At the mBEEF level, a v_Sc⁰ center in Sc₂NO in R3̄m (28-atom simulation cell, with respect to the elemental phases) (remark: doubtful: it includes the strain energy of another functional's geometry) shows an E_form of 1.64 eV.
According to PET-OMAD-S (machine-learned potential), a v_C⁰ center (site 2 of 4) in ordered Si₃.₅Ge₁.₅C₂ in P1 (28-atom simulation cell, with respect to the elemental phases) has an E_form of 1.25 eV.